{"compound": "CaLaO4", "space_group": "Cm", "method": "MACE-MPA-0 (machine-learned potential)", "formation energy per atom [eV per atom]": -2.57}